Calculated properties

r2SCAN gives HfZrBiAs [P-3m1] an interband ε2 at 3 eV of 19 and an interband ε2 at 5 eV of 9.5. r2SCAN predicts that Au3BiSb (gold bismuth antimonide) [P-1, no. 2] has an average Bader charge of Au of -0.39 e, an average Bader charge of Bi of 0.70 e and an average Bader charge of Sb of 0.47 e.